Computed values

Q: What does r2SCAN+SOC give for holes in Ga3AlN4 in P-43m?
A: The thermopower at 600 K for a doping level of 1e+18 cm⁻³ is 757 uV/K, the thermopower at 600 K for a doping level of 1e+19 cm⁻³ is 558 uV/K, the thermopower at 600 K for a doping level of 1e+20 cm⁻³ is 361 uV/K and the thermopower at 600 K for a doping level of 1e+21 cm⁻³ is 172 uV/K.

Q: What does r2SCAN+U and HSE06 give for Fe1 O6 Sb1 Zn2 in R3, #146?
A: The stiffness coefficient c11 is 342 GPa, the stiffness coefficient c12 is 163 GPa, the stiffness coefficient c13 is 129 GPa, the stiffness coefficient c33 is 281 GPa, the stiffness coefficient c44 is 74.9 GPa and the stiffness coefficient c14 is 3.4 GPa.

Q: What does r2SCAN give for bismuth arsenate in P2₁/c, #14?
A: The phonon contribution to the Helmholtz free energy (T = 50 K) is 66 meV atom⁻¹, the phonon contribution to the Helmholtz free energy (T = 100 K) is 63 meV atom⁻¹, the phonon contribution to the Helmholtz free energy (T = 200 K) is 51 meV atom⁻¹, the phonon contribution to the Helmholtz free energy (T = 298 K) is 31 meV atom⁻¹, the phonon contribution to the Helmholtz free energy (T = 600 K) is -67 meV atom⁻¹ and the phonon contribution to the Helmholtz free energy (T = 1000 K) is -252 meV atom⁻¹.

Task: estimate the r2SCAN+U result for Ca3FeRhO6 in R-3c (at 600 K).
Answer: lattice contribution to the thermal conductivity 2.5 W/(m·K), κ_lat without phonon-isotope scattering 2.6 W/(m·K), phonon thermal conductivity κ_ph in grains of size 100 nm 2.4 W/(m·K), lattice thermal diffusivity 0.77 mm²/s, volumetric heat capacity at constant volume 3.30 MJ/(m³ K) and anharmonic linewidth/frequency (heat-capacity-weighted, %) 6.9

Task: estimate the HSE06 result for RbCuF3 in I4/mcm.
Answer: high-frequency relative permittivity 2.41, refractive index 1.55, double refraction 0.036, reflectance R (hν < E_g) 0.047 and electronic polarizability volume 5.42 Å³ per formula unit

Q: What does r2SCAN give for lead metaantimonate in P-31m, #162?
A: The phonon contribution to the Helmholtz free energy (T = 50 K) is 67 meV atom⁻¹, the phonon contribution to the Helmholtz free energy (T = 100 K) is 64 meV atom⁻¹, the phonon contribution to the Helmholtz free energy (T = 200 K) is 53 meV atom⁻¹, the phonon contribution to the Helmholtz free energy (T = 298 K) is 34 meV atom⁻¹, the phonon contribution to the Helmholtz free energy (T = 600 K) is -58 meV atom⁻¹ and the phonon contribution to the Helmholtz free energy (T = 1000 K) is -235 meV atom⁻¹.

Q: What does r2SCAN give for Al1 Au1 Pr1 in Pnma, #62?
A: The electron-phonon resistivity at 300 K is 87.0 micro-ohm cm.

Task: estimate the r2SCAN+U+rVV10 and HSE06 result for C₂H₉FeNO₇P₂ in P-1, #2.
Answer: static dielectric constant ε_0 5.2

Q: What does r2SCAN give for Co5 Ni1 S8 in F-43m, #216?
A: The Ni root mean square displacement (1D RMSD) at 0 K is 0.042 angstrom, the Co root mean square displacement (1D RMSD) at 0 K is 0.039 angstrom and the S root mean square displacement (1D RMSD) at 0 K is 0.045 angstrom.

Q: What does r2SCAN give for Mg1 N2 Zr1 in I4₁/amd, #141 (for T = 600 K)?
A: The lattice contribution to the thermal conductivity is 5.9 W/(m·K), the κ_lat without phonon-isotope scattering is 5.9 W/(m·K), the phonon thermal conductivity κ_ph in grains of size 100 nm is 3.9 W/(m·K), the lattice thermal diffusivity is 1.7 mm²/s, the volumetric heat capacity at constant volume is 3.36 MJ/(m³ K) and the anharmonic linewidth/frequency (heat-capacity-weighted, %) is 4.2.

Task: estimate the r2SCAN result for Ag2 O4 Si1 Zn1 in I-4, #82.
Answer: high-frequency relative permittivity 4.09, ionic dielectric constant 6.31, refractive index 2.02, double refraction 0.041, reflectance R (hν < E_g) 0.114 and electronic polarizability volume 12.5 Å³ per formula unit

Task: estimate the r2SCAN result for CuMg2InS4 in I-42m (remark: signs depend on the cell's orientation).
Answer: second harmonic generation (SHG) coefficient d14 -4.96 pm/V

Task: estimate the r2SCAN result for Nd2 O4 Se1 Si1 in Pbcm, #57 (for T = 600 K).
Answer: a-axis phonon thermal conductivity κ_ph 1.3 W/(m·K), κ_ph ∥ b 1.8 W/(m·K) and c-axis lattice thermal conductivity 1.3 W/(m·K)

Task: estimate the r2SCAN+U and HSE06 result for Mn4SnH2Si4B2O18 in P-1.
Answer: high-frequency relative permittivity 2.88, ionic dielectric constant 4.69, refractive index 1.70, double refraction 0.016, reflectance R (hν < E_g) 0.067 and electronic polarizability volume 31.3 Å³ per formula unit

Task: estimate the r2SCAN result for Li1 O4 Rb2 V1 in Cmc2₁, #36.
Answer: Rb root mean square displacement (1D RMSD) at 298 K 0.145 angstrom, Li root mean square displacement (1D RMSD) at 298 K 0.136 angstrom, V root mean square displacement (1D RMSD) at 298 K 0.111 angstrom and O root mean square displacement (1D RMSD) at 298 K 0.148 angstrom

Q: What does r2SCAN give for BZBP in Pmn2₁, #31?
A: The stiffness coefficient c11 is 152 GPa, the stiffness coefficient c12 is 47.6 GPa, the stiffness coefficient c13 is 70.6 GPa, the stiffness coefficient c22 is 142 GPa, the stiffness coefficient c23 is 41.7 GPa and the stiffness coefficient c33 is 121 GPa.